Q: What does DFT-PBEsol give for ZrTa2TiO8 (P2/m, #10) (at 7.5 GPa)?
A: The net magnetic moment μ is 0.09 μB/atom.

Task: estimate the rSCAN result for Mn2CoPb (F-43m, #216) (lattice parameters set to Mn2CoGe values).
Answer: net magnetic moment μ 2.03 μB/atom

Q: What does DFT-PBEsol give for Ta3Ni (Pm-3n) (on the lattice of Ta3Pd)?
A: The net magnetic moment μ is 0.00 μB/atom.

Task: estimate the optB86b-vdW result for Mo2Co5Rh (Amm2, #38) (+3% biaxial strain parallel to (010)).
Answer: net magnetic moment μ 0.24 μB/atom

Task: estimate the TM result for MnRhBi3 (Cmmm, #65).
Answer: net magnetic moment μ 0.82 μB/atom

Q: What does DFT-HSE06 give for PtMn (P4/mmm)?
A: The net magnetic moment μ is 0.00 μB/atom.

Task: estimate the WC result for Mn2Ge (P63/mmc, #194) (ferromagnetic).
Answer: net magnetic moment μ 1.32 μB/atom

Q: What does DFT-PBEsol give for Fe2Pt3Pd2 (C2/m, #12) (UUD spin structure)?
A: The net magnetic moment μ is 0.29 μB/atom.

Q: What does DFT (LDA) give for NpGa2 (Fd-3m, #227)?
A: The net magnetic moment μ is 1.34 μB/atom.

Task: estimate the HISS result for Ni2AuZn (P4/mmm, #123) (at 7.5 GPa) (remark: doubtful: the cell isn't fully relaxed).
Answer: net magnetic moment μ 0.50 μB/atom

Q: What does SCAN+rVV10 give for Ru2Ir9Co (P4/mmm, #123)?
A: The net magnetic moment μ is 0.17 μB/atom.

Task: estimate the rev-vdW-DF2 result for VSn2Pt2Te10 (P-3m1, #164).
Answer: net magnetic moment μ 0.11 μB/atom